Compound; Case; Method; Remark; Quadrupole interaction constant eQV_zz/h for zirconium-91 [MHz]
monoclinic zirconium dioxide; vacancy-hydrogen pair (V_O–H_i), charge -2, spin 1/2, on the O site with 4 Zr at a mean 2.21 Å, about C1 symmetry, nucleus: Zr with 6 O at 2.08 to 2.27 Å, 3.44 Å from the atom with the most spin; DD-PBE0 on HSE06 geometries; not checked against measurements; -37.4